First-principles data

When wurtzite GaN with Sr on 25% of the cation sites and Ti on 25% of the cation sites (stress-free, one quasi-random Ga24Sr12Ti12N48 cell) is calculated with PBEsol (remark: not checked against measurements), the √(C_33^D/ρ) is 6.22 km/s.

We ran LDA on lithium- and gallium-codoped wurtzite ZnO, with 16.7% and 16.7% of cation sites occupied, respectively (stress-free, one quasi-random Zn32Li8Ga8O48 cell) (remark: not checked against measurements) and found that its √(C_33^D/ρ) is 6.21 km/s.

We ran r2SCAN+rVV10 on wurtzite Zn0.67Mg0.33O doped with Sc (12.5% of cation sites), charge-compensated by cation vacancies (6.25% of cation sites) (stress-free, one quasi-random Zn23Mg16Sc6O48 cell) (remark: not checked against measurements) and found that its √(C_33^D/ρ) is 5.59 km/s.

We ran HSE06 on ZnS (wurtzite), Cd content 50% of cation sites (stress-free, one quasi-random Zn24Cd24S48 cell) (remark: not checked against measurements) and found that its √(C_33^D/ρ) is 5.08 km/s.